| Compound | Symmetry | System | Theory | Remark | p contribution to the site's PAW-sphere spin magnetisation [electrons] |
|---|---|---|---|---|---|
| aluminium nitride | - | nearest-neighbor Li_Al–Sc_Al pair, charge -1, spin 1/2, about Cs symmetry, nucleus: N with 3 Al at 1.84 to 1.89 Å, 1 Li at 1.98 Å and 1 Sc at 2.78 Å, 3.35 Å from the atom with the most spin | DFT-HSE06 | - | 0.018 |
| monoclinic zirconium oxide | - | nearest-neighbor Si_Zr–Sr_Zr pair, charge -1, spin 1/2, about C1 symmetry, nucleus: O with 3 Zr at 2.03 to 2.14 Å, 2.68 Å from the atom with the most spin | DFT-HSE06 | this charge is never the stable one | 0.026 |
| o-hafnium dioxide | Pca2₁, No. 29 | nearest-neighbor La_Hf–Zr_Hf pair, charge 0, spin 1/2, about C1 symmetry, nucleus: O with 1 O at 2.08 Å, 2 Hf at 2.09 to 2.10 Å and 1 La at 2.32 Å, with the most spin | DFT-HSE06 | a lower, rearranged state exists; the electron may be partly the host's own | 0.459 |
| magnesia | - | nearest-neighbor Li_Mg–N_O pair, charge +3, spin 1/2, about Cs symmetry, nucleus: Li with 3 O at 1.84 to 1.85 Å, 1 N at 1.86 Å and 3 Mg at 2.45 Å, part of the defect, 1.86 Å from the atom with the most spin | DFT-HSE06 | - | 0.006 |
| sapphire (aluminium oxide) | - | Au_Al, charge +1, spin 1/2, about C1 symmetry, nucleus: O with 3 Al at 1.87 to 2.02 Å and 1 Au at 1.98 Å, 1.98 Å from the atom with the most spin | DFT-HSE06 | - | 0.024 |
| beta-Ga2O3 | C2/m | Hf on Ga's site next to Li on Ga's site, charge +1, spin 1, on the Ga site with 4 O at a mean 1.84 Å and the Ga site with 6 O at a mean 2.00 Å, about C1 symmetry, nucleus: O with 2 Ga at 1.89 to 2.01 Å and 1 Li at 1.93 Å, 2.99 Å from the atom with the most spin | DFT-HSE06 | - | 0.678 |